First-principles data

crystal & space group & system & method & remark & result \\
\hline
Ti-Ta-Nb-Ru compound TiTaNb$_3$Ru$_5$ & Pm, monoclinic & neutral Ru vacancy (site 4 of 5), 30 atoms per supercell & DFT (PBE) & - & mean outward shift of the defect site's first shell of neighbours -0.013 Å; largest shift of a host atom 0.366 Å \\
CuPt-ordered GaP$_{0.5}$As$_{0.5}$ & - & (11-20) surface, 7.8 Å slab & PBE0@PBE & - & electron affinity 3.49 eV \\
ordered Ta$_{0.6}$Nb$_{0.4}$C & R-3m, rhombohedral & - & r2SCAN+D3(BJ)-ATM+SOC & doubtful: it includes the strain energy of another functional's geometry & formation energy -0.73 eV per atom \\
In2GaAlO6 & R3 & Cd substituting for In (site 2 of 2), 1 in 8 & DFT (PBEsol) & - & theoretical widest gap near the Fermi level 1.990 eV; theoretical gap between filled and empty levels 0.000 eV \\
ZrSSe & - & neutral Se vacancy in a sheet, 36 atoms per supercell & r2SCAN meta-GGA & doubtful: the moment doesn't fit the electron count, so bands are partly filled on this k-mesh & net spin moment of the cell 0.501 μB; largest spin moment on one atom 0.046 μB \\
WZrS$_3$Se & P3m1, trigonal & neutral Zr-on-W antisite, 24 atoms per supercell & PBE+D3(BJ) & doubtful: the average over energy may be far from the value at the Fermi level itself, and can even change the other way & density of states within about 0.4 eV of the Fermi level 0.426 states/eV per atom \\
Pd & Fm-3m & (111) surface, 17.9 Å film & DFT (PBE) & - & density of states within about 0.2 eV of the Fermi level 2.300 states/eV per atom \\
LaY7O8H8 & P4mm & - & DFT-LDA & - & hole mass (harmonic mean over directions) 0.609 m_e \\
zinc metatitanate & Pna2$_1$, orthorhombic & (010) surface, 5.1 Å slab & DFT (PBE) & - & surface energy 0.88 J/m² \\
ordered In$_{0.75}$Ga$_{0.25}$N & Cm, monoclinic & (010) surface, 5.2 Å slab & PBEsol+D3(BJ) & - & theoretical smallest direct gap 0.431 eV \\
AgCuAl3 & P3m1 & - & DFT (PBEsol) & - & lattice constant a 4.224 Å; lattice constant c 5.197 Å; density 5.218 g/cm³; mean distance to the nearest neighbour 2.506 Å; shortest distance between two atoms 2.465 Å \\
1T-TiSe2 & P-3m1 & sheet, 5 layers & PBE+D3(BJ) & - & density of states within about 0.2 eV of the Fermi level 0.308 states/eV per atom \\